DFT results

formula; case; method; remark; result
hydroxylated monoclinic HfO2(-111), with 2.3 terminal OH, 2.3 bridging OH and 2.3 H2O per nm²; "C atom (bonded to 3 H and N; one of 8 alike) of intact adsorbed Hf(NMe2)4, coverage 0.76 per nm²"; r2SCAN+rVV10; "at best metastable, as a reacted form is lower; a bond of the surface opens"; "bond length C-H 1.10 Å; bond length C-N 1.46 Å; height above the adsorbate-free surface's top heavy atom 1.4 Å"
low quartz (SiO2); H_i-C_Si associate, net spin 0 μB at charge +1 and 1 μB at charge 0, in a metastable form at charge 0; r2SCAN; "one charge is never the lowest (negative U); one vibration describes it poorly; from an extrapolated curve; such barriers missed their lab check, and real ones can be far lower"; classical capture barrier from the configuration-coordinate curves (electron capture at charge +1) 0.10 eV